Computed values

Q: What does r2SCAN+rVV10 give for Pt₃Ni (110) (space group Pmmm, no. 47) (6.6 Å thick) (remark: doubtful: it includes the strain energy of another functional's geometry)?
A: The surface energy per unit area is 2.09 J/m2.

Q: What does r²SCAN give for BeCd₄Te₅ (100) (space group Imm2, no. 44) (8.9 Å thick)?
A: The surface energy per unit area is 0.25 J/m2.

Q: What does PET-MAD-S 1.6 (machine-learned potential) give for AuCu₂In₄ (100) (space group C2/m, no. 12) (3.6 Å thick)?
A: The surface energy per unit area is 0.90 J/m2.

Q: What does r²SCAN give for TiNb (110) (space group Pm3̄m, no. 221) (13.7 Å thick)?
A: The surface energy per unit area is 1.96 J/m2.

Task: estimate the GGA-PBEsol result for NiAu₂In (100) (space group I4/mmm, no. 139) (4.0 Å thick).
Answer: surface energy per unit area 1.05 J/m2

Q: What does rev-vdW-DF2 give for RbAg₃Te₂ (110) (space group C2/m, no. 12) (4.3 Å thick) (remark: doubtful: it includes the strain energy of another functional's geometry)?
A: The surface energy per unit area is 0.39 J/m2.

Q: What does GGA-PBEsol give for RuNiCu (010) (space group Imm2, no. 44) (9.0 Å thick)?
A: The surface energy per unit area is 2.45 J/m2.

Q: What does GGA-PBEsol give for Pb₃Sn₂SeTe₄ (110) (space group I4/mmm, no. 139) (12.6 Å thick)?
A: The surface energy per unit area is 0.21 J/m2.

Task: estimate the PET-OMat-S (machine-learned potential) result for YAu (100) (space group Cmcm, no. 63) (5.5 Å thick).
Answer: surface energy per unit area 1.01 J/m2

Q: What does r²SCAN give for WMo₂Ru₃ (112̄0) (space group P6̄m2, no. 187) (6.9 Å thick)?
A: The surface energy per unit area is 2.88 J/m2.

Q: What does PET-OMAD-S (machine-learned potential) give for V₃Al (110) (space group Fm3̄m, no. 225) (8.5 Å thick)?
A: The surface energy per unit area is 2.20 J/m2.

Task: estimate the PET-OMat-S (machine-learned potential) result for the (101) surface of Nb2WSi2 (space group P4/mbm) (9.3 Å film).
Answer: surface energy per unit area 2.21 J/m2